Calculations on the reaction Ir(CH2CHCHCH2)(Cp)* + O* → Ir(cyclo[CCHCHCHCH])(CH2CHCHCH2)* + OH* on Ir(111) with RPBE//rev-vdW-DF2 (remark: a lower path, on which other bonds change too, may exist) yield an energy barrier measured from the isolated adsorbed reactants of 0.71 eV.
With RPBE//r2SCAN+rVV10, we obtain for the ligand transfer F* + SiCl2(CH3)2 → Cl* + SiFCl(CH3)2, which hands Cl to a top Hf atom (originally bonded to 5 F and 3 O) on F-terminated m-HfO2(-111) (18.3 F nm⁻²) (1.31 nm² surface cell) (remark: r2SCAN+rVV10 missed its lab check on barriers; a lower path may exist; the starting site has a lower form; the surface is metastable, as it has a lower form) an E_a from the adsorbed state of 1.94 eV, an E_TS relative to the separated reactants of 2.27 eV and a backward barrier from an intermediate of 0.63 eV.
Calculations on the splitting of adsorbed Al(N(CH3)2)3Cl into surface-bound Al(N(CH3)2)3 and one chlorine adatom on the aluminum-terminated (100) face of RuAl with optB88-vdW//rev-vdW-DF2 (remark: the same calculation in rev-vdW-DF2 missed its lab check) yield a forward barrier E_a,fwd, referenced to the adsorbed reactant of 0.94 eV.
With rev-vdW-DF2, we obtain for a 5-atom Sb cluster on α-cristobalite SiO2(101) with 4.9 single silanols per nm² (lowest form found, unreacted with the surface) (remark: the same calculation in r2SCAN+rVV10 missed its lab check) an energy gain per atom on clustering of isolated adatoms (positive if clustering is favourable) of 2.20 eV, an energy to remove one atom from the cluster as an isolated adatom of 1.61 eV, a per-atom atomization energy of the supported cluster, to free atoms and the bare surface of 2.39 eV and a fragmentation energy into adsorbed clusters of 3 and 2 atoms of 2.12 eV.
With HSE06+rVV10 on r2SCAN+rVV10 geometries, we obtain for one Al atom on free-standing monolayer 1H-MoS2 with Re in place of one Mo (where it lands, in a periodic sheet of 81 atoms) a top filled electronic level, measured from the vacuum level on the side where the atom sits of -4.93 eV and an E_LUMO vs. vacuum level on the side with the atom of -4.12 eV.
With r²SCAN, we obtain for the 12 O atoms (those within 4 Å of the defect) at interstitial H (charge -1; as H on metal; nearest metals In at 1.8 Å, Zn at 1.9 Å, In at 2.3 Å, Ga at 2.5 Å and Zn at 3.4 Å) in amorphous indium gallium zinc oxide with an atomic ratio of In:Ga:Zn = 5:1:3 (remark: not checked against measurements; a learned potential made the glass; usually not the lowest form at this charge; without the cell's charged background, about 0.2 eV higher per unit of positive charge) an average O 1s XPS binding-energy shift (initial-state approximation, referenced to the same atoms without the defect) of -0.15 eV.
With BEEF-vdW on rescaled rev-vdW-DF2 geometries, we obtain for substitutional F on the Si site 4.6 Å below the Si/Ti-terminated C54-TiSi2(131) surface (axes chosen so that a < b < c) (remark: the same calculation in rev-vdW-DF2 missed its lab check on pure metals) an E_sub (F from HF(g) − ½H2(g), Si to Si(s)) of 2.07 eV.
With rev-vdW-DF2, we obtain for the reaction Ru(dmbd)(CO)3* → Ru(CH3C(CH)C(CH2)CH3)(CO)3* + H* on Ru(0001) precovered with 10.1 H per nm² (1.59 nm² cell, dmbd: 2,3-dimethylbutadiene) (remark: this method missed its lab check on clean surfaces' barriers; the search may have missed a lower arrangement of the layer; it binds differently on the clean surface) a transition-state destabilisation relative to the clean surface, both energies referenced to the gas (positive = less stable) of 1.03 eV.
With r²SCAN, we obtain for polar HfO2 (Pca2_1, No. 29) with 12.5% overall cation-site Al occupancy built up by successively filling adjacent cation layers parallel to the bc plane and 3.12% of the O positions left empty to compensate (no external stress, supercell composition Hf28Al4O62) (remark: the polar phase is strongly distorted) an ε_r^S (static, mean) of 23.5, a static relative permittivity ε_r along the long axis a at constant strain of 17.9, a strain-clamped static dielectric constant ε_bb of 25.4 and a static dielectric constant along the polar c axis at fixed strain of 27.3.
Calculations on Sr:HfO2 in the antipolar Pbca phase, 3.12 cation% Sr, with compensating V_O on 1.56% of O sites (epitaxially strained to the (001) plane of the polar phase at +1% biaxial strain, in its own lowest-energy orientation, single Hf31SrO63 SQS) with r2SCAN+rVV10 yield a CN_eff(Sr) of 6.3, an average bond distance of Sr to its bonded neighbors of 2.467 Å, a CN_eff(Hf) of 6.7, an average bond distance of Hf to its bonded neighbors of 2.133 Å, a CN_eff(O) of 3.4 and an average bond distance of O to its bonded neighbors of 2.133 Å.
With DD-RSH-CAM, we obtain for an O-on-N substitution in h-boron nitride (P63/mmc) (remark: a charge may not be stable; this method missed its lab check on levels) a photoluminescence linewidth at 300 K for recombination of a valence-band hole with the defect in charge state 0 of 0.96 eV.
Calculations on a free-standing (100) nanofilm (thickness 0.63 nm) of cubic molybdenum (Mo) (Im-3m) (slab of 4 atomic layers, ordered Cl adlayer (10.1 atoms/nm²) on the top surface) with r²SCAN yield a N(E_F) per atom of the conductor of 0.535 states/(eV atom).
With PBE0-D3(BJ)/SMD//B3LYP-D4, we obtain for the reaction of H3O⁺(aq) with the InAs model cluster In(OH)2(H2O)-AsH2 that hydrolyzes the In–As bond (1 M etchant, +3 explicit H2O, hydrolytic cleavage) (remark: this method missed its lab check; the metal has fewer neighbors than in many solids, so may react far more easily than its film; the metal may hold too few waters; ωB97M-V's barriers on metals are below measured ones) a Gibbs energy of activation at 25 °C taken as the largest increase from the reactants or any preceding minimum of 86.7 kJ mol⁻¹ and a common logarithm of the transition-state theory (TST) rate per bond per second in 1 molar etchant at 25 °C of -2.4.
With rev-vdW-DF2, we obtain for the reaction Al(CH3)2Cl* → Al(CH3)2* + Cl* on Ni(111) (remark: the path may not begin at the reactant's pose; it probably has a faster way to split) a length of the breaking Al-Cl bond in the transition state of 2.68 Å, a ν‡ (magnitude of the imaginary frequency, fixed slab) of 28 cm⁻¹, a q_Bader(ads) at the TS of 0.32 e and a zero-point energy correction to the forward activation energy of 0.00 eV.
With scalar-relativistic MP2, we obtain for a single gas-phase pair of neutral Cr and Sr atoms (lowest electronic state found, relative to the separated-atom limit) (remark: not checked against measurements; far from CCSD(T), as second order isn't enough) an E_int at R = 1.4 Å of 19.52 eV.
Calculations on an isolated pair of neutral Zn and W atoms (lowest electronic state found) with scalar-relativistic r2SCAN yield an energy separation of the two lowest-lying electronic configurations found at an internuclear distance of 1.8 Å of 0.35 eV and an energy separation of the two lowest-lying electronic configurations found at an internuclear distance of 2 Å of 0.84 eV.